Computed values

| Compound | Space group | Functional | DOS at the Fermi level [per eV per atom] |
|---|---|---|---|
| Al4Ga3AgLa2 | P-4m2 | r²SCAN | 0.23 |